First-principles data

Crystal & Case & Method & Remark & Result \\
\hline
(101) face of low cristobalite (SiO2) bearing 4.9 F atoms per nm² & etch step (*O)3SiF + CF3(g) → (*O)2SiF(CF3) + *O• (CF3• breaking the Si-O back bond, from the Si side), cell area 1.63 nm² & r2SCAN+rVV10 & charges from the smooth valence density & net charge of the gas-derived atoms at the transition state from Bader analysis -0.73 e; Σq_Bader (gas-derived atoms, products adsorbed) -0.72 e \\
bare β-Si3N4(0001) & reaction SiH(NMe2)3 → SiH(NMe2)2* + NMe2* (dissociative adsorption), cell area 1.50 nm² & r2SCAN+rVV10 & charges from the smooth valence density & TS Bader charge summed over the atoms from the gas 0.06 e; q_Bader of the atoms that came from the gas, with the products adsorbed 0.05 e \\
4H-SiC(11-20) passivated with hydrogen except at the sites involved & reaction AlCl3(g) → AlCl2* + Cl* (dissociative adsorption; AlCl2 goes to the C atom and Cl to the Si atom) at two bonded surface atoms (bare Si and bare C), cell area 1.07 nm² & r2SCAN+rVV10 & charges from the smooth valence density & q_Bader of the atoms that came from the gas, with the products adsorbed -0.03 e \\
bare (010) surface of β-Ga2O3 & etch step *GaF + HF(g) → *GaF-F + H (on 1 O), where F is shared with Ga (HF splitting its H-F bond; once the site has reacted with 1 HF), cell area 1.37 nm² & r2SCAN+rVV10 & the molecule first splits at other atoms; the saddle covers only a later part of the step; the surface is metastable, as it has a lower form; charges from the smooth valence density & net charge of the gas-derived atoms at the transition state from Bader analysis -0.06 e \\
fluorinated α-Al2O3(0001) with 5.1 terminal F and 5.1 μ-F per nm² & etch step *AlF2 + HCl(g) → *AlF2-Cl + H (on 1 O) (HCl splitting its H-Cl bond), cell area 1.37 nm² & r2SCAN+rVV10 & charges from the smooth valence density & net charge of the gas-derived atoms at the transition state from Bader analysis -0.07 e; Σq_Bader (gas-derived atoms, products adsorbed) -0.06 e \\
clean (110) face of GeO2 in the tetragonal rutile structure & etch step COF2(g) → COF (on 1 O) + F (on 1 Ge) (COF2 breaking its C-F bond), cell area 1.07 nm² & r2SCAN+rVV10 & sensitive to the slab's thickness; charges from the smooth valence density & net charge of the gas-derived atoms at the transition state from Bader analysis -0.11 e; Σq_Bader (gas-derived atoms, products adsorbed) -0.14 e \\
bare (100) surface of MgO & etch step CF4(g) → CF3 (on 1 Mg and 1 O) + F (on 1 Mg), with the surface's Mg-O parted (CF4 breaking its C-F bond), cell area 1.41 nm² & r2SCAN+rVV10 & charges from the smooth valence density & net charge of the gas-derived atoms at the transition state from Bader analysis -0.42 e; Σq_Bader (gas-derived atoms, products adsorbed) -0.40 e \\
bare rutile SnO2(110) & etch step NF3(g) → 2 F (each on 1 Sn) + NF (on 1 O) (NF3 breaking its N-F bond), 1.29 nm² cell & r2SCAN+rVV10 & sensitive to the slab's thickness; charges from the smooth valence density & net charge of the gas-derived atoms at the transition state from Bader analysis -0.04 e; Σq_Bader (gas-derived atoms, products adsorbed) -0.78 e \\
bare (111) surface of Cu2O & etch step SF4(g) → F (on 1 Cu) + SF3 (on 1 O), with the surface's Cu-Cu, Cu-Cu, Cu-Cu, Cu-Cu and Cu-Cu formed, and Cu-Cu, Cu-Cu, Cu-Cu, Cu-Cu and Cu-Cu parted (SF4 breaking its S-F bond), cell area 1.24 nm² & r2SCAN+rVV10 & the reference surface relaxed to a lower form; the surface is metastable, as it has a lower form; charges from the smooth valence density & Σq_Bader (gas-derived atoms, products adsorbed) -0.19 e \\